Simulation summary

- near-interface regular In–O bond, a-HfO2 on a-In3GaZn2O8, 2.3 Å into the amorphous In3GaZn2O8 from interface 1, total charge 0, reaction: among the atoms of In-O + HF, a step that breaks O-H and forms O-H: RPBE (remark: one path at one site in one model; a more direct path may be much lower; not checked against measurements) forward barrier 1.43 eV, reverse barrier 1.09 eV
- silicon dangling bond with two N neighbors and one O neighbor, near the interface between Si(001) and Si2N2O, 3.4 Å into the amorphous Si2N2O from interface 2, total charge 0, reaction: Si-F + H2O → Si-OH + HF: r2SCAN (remark: one path at one site in one model; not checked against measurements) forward barrier 1.50 eV
- O vacancy close to the o-Hf0.5Zr0.5O2(100)/a-SiO2 heterointerface, 5.0 Å into the amorphous SiO2 from interface 1, total charge 0, reaction: Si-Si + H2O → Si-OH + H-Si: HISS (remark: one path at one site in one model; may include a change elsewhere in the stack; the start differs between HSE06 and r2SCAN; not checked against measurements) forward barrier 1.57 eV
- near-interface V_N, Si3N4 on the polar faces of Al0.25Ga0.75N, 1.4 Å into the amorphous Si3N4 from interface 2, the N face, (000-1), of Al0.25Ga0.75N against Si3N4, total charge +2, reaction: H in the N vacancy → the vacancy + H on a nearby anion: HISS (remark: one path at one site in one model; not checked against measurements) forward barrier 1.45 eV, reverse barrier 2.92 eV, reaction energy (final less initial state) -1.47 eV
- a Si dangling bond (backed by three Si) near the interface of HfO2 on Si(001), 0.7 Å into the Si from interface 2, the lower (001) face of Si against HfO2, total charge 0, reaction: Si• + H2O → Si-OH + H: r²SCAN+rVV10 (remark: one path at one site in one model; the released atom ends up bonded, not free; an end point may not be fully relaxed; more than one step, with one saddle converged; not checked against measurements) forward barrier 0.38 eV
- a Si dangling bond (backed by three O) near the interface of SiO2 on Si0.75Ge0.25(001) strained to Si, 3.6 Å into the amorphous SiO2 from interface 2, total charge 0, reaction: Si• + H2 → Si-H + H: LC-ωPBE (remark: one path at one site in one model; the same calculation in HSE06 missed its lab check) forward barrier 0.54 eV
- near-interface trivalent silicon (two Si back bonds, one O back bond), HfO2/SiO2 bilayer on Si(001), 0.6 Å into the Si from interface 1, the upper (001) face of Si against SiO2, total charge 0, reaction: Si-H + H′2 → Si-H′ + HH′: r2SCAN (remark: one path at one site in one model; more than one step, with one saddle converged; the same calculation in HSE06 missed its lab check) forward barrier 1.77 eV, reverse barrier 2.26 eV
- an O vacancy near the interface of Al2O3 on GaN(0001), 4.8 Å into the amorphous Al2O3 from interface 1, the Ga face, (0001), of GaN against Al2O3, total charge 0, reaction: the O vacancy + H2 → 2 H on its cations: HISS (remark: one path at one site in one model; not checked against measurements) forward barrier 1.10 eV, reverse barrier 2.38 eV, reaction energy (final less initial state) -1.28 eV
- regular Hf-O bond near the interface of monoclinic HfO2(001) on amorphous SiO2, 0.3 Å into the monoclinic HfO2 from interface 1, total charge 0, reaction: Hf-O + H2O → Hf-OH + H-O: HISS (remark: one path at one site in one model; not checked against measurements) forward barrier 1.62 eV, reverse barrier 1.04 eV, reaction energy (final less initial state) 0.58 eV
- Ga DB (As_2O back-bonded) near Al2O3/GaAs(001) with Ga termination, 0.8 Å into the GaAs from interface 1, the upper cation-terminated (001) face of GaAs against Al2O3, total charge 0, reaction: Ga-H → H in one of that atom's back bonds: HSE06 (remark: one path at one site in one model; not checked against measurements) forward barrier 1.89 eV, reverse barrier 0.36 eV, reaction energy (final less initial state) 1.53 eV
- O vacancy near the amorphous SiO2/amorphous InGaZnO4 interface (model 2), 3.4 Å into the amorphous InGaZnO4 from interface 2, total charge 0, reaction: the O vacancy + H2 → 2 H on its cations: r²SCAN+rVV10 (remark: one path at one site in one model; not checked against measurements) forward barrier 0.56 eV, reverse barrier 0.86 eV, reaction energy (final less initial state) -0.29 eV
- O-vacancy defect near the interface of an amorphous Al2O3 film on amorphous InGa3Zn2O8, 1.2 Å into the amorphous Al2O3 from interface 1, total charge +2, reaction: H in the O vacancy + H on a nearby anion → the vacancy + H2: HISS (remark: one path at one site in one model; may include a change elsewhere in the stack; not checked against measurements) forward barrier 1.83 eV, reverse barrier 0.68 eV, reaction energy (final less initial state) 1.16 eV
- C dangling bond with three Si back bonds near the interface of SiO2 on 4H-SiC{0001} polar faces, 0.8 Å into the 4H-SiC from interface 2, the C face, (000-1), of 4H-SiC against SiO2, total charge 0, reaction: C• + H2O → C-OH + H: r2SCAN (remark: one path at one site in one model; not checked against measurements) forward barrier 2.35 eV, reverse barrier 0.70 eV, reaction energy (final less initial state) 1.66 eV
- (001) silicon with a SiO2 overlayer, Si dangling bond (backed by three Si, a model of the Pb1 centre) near the interface, 0.6 Å into the Si from interface 2, total charge 0, reaction: Si-H + NH3 → Si-NH2 + H2: HSE06 (remark: one path at one site in one model; an end point may not be fully relaxed; more than one step, with one saddle converged; the path dips below its start; not checked against measurements) forward barrier 0.79 eV
- a regular Zn-O bond near the interface of amorphous Al2O3 on amorphous InGaZn4O7, 0.1 Å into the amorphous InGaZn4O7 from interface 2, total charge 0, reaction: Zn-O + H2 → Zn-H + H-O: HSE06 (remark: one path at one site in one model; not checked against measurements) forward barrier 0.92 eV, reverse barrier 1.14 eV, reaction energy (final less initial state) -0.22 eV
- regular Ga-O bond near the interface of amorphous SiO2 on β-Ga2O3(010), 1.5 Å into the β-Ga2O3 from interface 1, total charge 0, reaction: Ga-O + H2 → Ga-H + H-O: HSE06 (remark: one path at one site in one model; not checked against measurements) forward barrier 1.23 eV, reverse barrier 0.71 eV, reaction energy (final less initial state) 0.52 eV
- O-vacancy defect near the interface of an amorphous HfO2 film on amorphous InGaZn4O7, 0.2 Å into the amorphous HfO2 from interface 1, total charge 0, reaction: the O vacancy + H2 → 2 H on its cations: r²SCAN+rVV10 (remark: one path at one site in one model; more than one step, with one saddle converged; not checked against measurements) forward barrier 0.40 eV, reverse barrier 1.90 eV
- unsaturated bond on a Ga atom bonded to three N atoms, close to the interface of SiO2 on the polar faces of GaN, 0.7 Å into the GaN from interface 1, the Ga face, (0001), of GaN against SiO2, total charge 0, reaction: Ga-H → bare Ga + H on a nearby anion: HISS (remark: one path at one site in one model; not checked against measurements) forward barrier 1.90 eV, reverse barrier 0.08 eV, reaction energy (final less initial state) 1.82 eV
- Ge_2Si≡Ge• near SiO2 on relaxed Si0.25Ge0.75(001), 0.5 Å into the Si0.25Ge0.75 from interface 2, total charge +1, reaction: Ge-H + H on an anion → bare Ge + H2: HSE06 (remark: one path at one site in one model; this method missed its lab check) forward barrier 0.65 eV, reverse barrier 0.38 eV, reaction energy (final less initial state) 0.27 eV
- near-interface N dangling bond back-bonded to two Si for Si3N4 on polar GaN faces, 1.8 Å into the amorphous Si3N4 from interface 2, the N face, (000-1), of GaN against Si3N4, total charge 0, reaction: N-H → bare N + H on a nearby anion: r2SCAN (remark: one path at one site in one model; not checked against measurements) forward barrier 1.18 eV, reverse barrier 1.10 eV, reaction energy (final less initial state) 0.08 eV
- O vacancy close to the o-Hf0.5Zr0.5O2(100)/a-Al2O3 heterointerface, 0.0 Å into the amorphous Al2O3 from interface 1, total charge 0, reaction: among the atoms of the O vacancy + H2, a step that breaks Al-H and Al-H and forms Zr-H and Hf-H: HISS (remark: one path at one site in one model; a more direct path may be much lower; a higher saddle may be missing; more than one step, with one saddle converged; not checked against measurements) forward barrier 1.13 eV
- Si dangling bond (backed by three N) near the interface of SiO2 on Si3N4, 2.0 Å into the amorphous Si3N4 from interface 1, total charge 0, reaction: Si-H → bare Si + H on a nearby anion: r2SCAN (remark: one path at one site in one model; not checked against measurements) forward barrier 3.31 eV
- O-vacancy defect near the interface of an amorphous HfO2 film on amorphous InGa3Zn2O8, 5.8 Å into the amorphous HfO2 from interface 1, total charge +2, reaction: H in the O vacancy + H on a nearby anion → the vacancy + H2: r2SCAN (remark: one path at one site in one model; not checked against measurements) forward barrier 0.61 eV, reverse barrier 0.37 eV, reaction energy (final less initial state) 0.24 eV
- a regular O atom near the interface of amorphous HfO2 on amorphous InGaZnO4, 2.0 Å into the amorphous InGaZnO4 from interface 2, total charge +1, reaction: O-H → H on another O, sought towards the channel's middle: HISS (remark: one path at one site in one model; may include a change elsewhere in the stack; more than one step, with one saddle converged; not checked against measurements) forward barrier 1.09 eV, reverse barrier 1.69 eV
- an O vacancy near the interface of amorphous HfO2 on monolayer WSe2, 3.2 Å into the amorphous HfO2 from interface 1, total charge +1, reaction: H in the O vacancy → the vacancy + H on a nearby anion: HISS (remark: one path at one site in one model; not checked against measurements) forward barrier 2.19 eV, reverse barrier 0.20 eV, reaction energy (final less initial state) 1.99 eV
- Ge dangling bond back-bonded to three Ge atoms near the GeO2/Ge(001) interface, 1.5 Å into the Ge from interface 2, total charge 0, reaction: Ge-H → H in one of that atom's back bonds: HISS (remark: one path at one site in one model; the bonds that change differ from those named; not checked against measurements) forward barrier 1.26 eV, reverse barrier 0.51 eV, reaction energy (final less initial state) 0.75 eV
- an O vacancy near the interface of amorphous Al2O3 on β-Ga2O3(-201), 6.0 Å into the β-Ga2O3 from interface 1, total charge 0, reaction: the O vacancy + H2 → 2 H on its cations: HSE06 (remark: one path at one site in one model; the H2 is bound to the site; the start is hardly a minimum; not checked against measurements) forward barrier 0.01 eV, reaction energy (final less initial state) -1.82 eV
- Si dangling bond back-bonded to three Si atoms near the Al2O3/Si(001) interface, 0.9 Å into the Si from interface 1, the upper (001) face of Si against Al2O3, total charge +1, reaction: Si-H + H in a bond of the channel → bare Si + H2: r2SCAN (remark: one path at one site in one model; an end point may not be fully relaxed; more than one step, with one saddle converged; the path dips below its start; the same calculation in HSE06 missed its lab check) forward barrier 0.34 eV
- Ga dangling bond back-bonded to three N atoms near the HfO2/GaN(0001) interface, 0.7 Å into the GaN from interface 1, the Ga face, (0001), of GaN against HfO2, total charge 0, reaction: Ga• + H2 → Ga-H + H: HISS (remark: one path at one site in one model; the released atom ends up bonded, not free; a doubtful saddle; no saddle lies above both ends; not checked against measurements) forward barrier 0.81 eV
- an O vacancy near the interface of amorphous ZrO2 on amorphous Al2O3, 0.1 Å into the amorphous Al2O3 from interface 1, total charge 0, reaction: the O vacancy + H2 → 2 H on its cations: r2SCAN (remark: one path at one site in one model; the start was held apart, and is no minimum; the H2 is bound to the site; a doubtful saddle; no saddle lies above both ends; not checked against measurements) forward barrier 0.00 eV
- O-vacancy defect near the interface of an amorphous Al2O3 film on amorphous SiO2, 0.9 Å into the amorphous SiO2 from interface 1, total charge 0, reaction: Si-Si + H2 → Si-H + H-Si: r²SCAN+rVV10 (remark: one path at one site in one model; not checked against measurements) forward barrier 2.65 eV, reverse barrier 1.77 eV, reaction energy (final less initial state) 0.88 eV
- near-interface regular Al–O bond, a-HfO2 on a-Al2O3, 1.3 Å into the amorphous Al2O3 from interface 1, total charge 0, reaction: Al-O + H2 → Al-H + H-O: r²SCAN+rVV10 (remark: one path at one site in one model; the bonds that change differ from those named; not checked against measurements) forward barrier 1.32 eV, reverse barrier 0.31 eV, reaction energy (final less initial state) 1.00 eV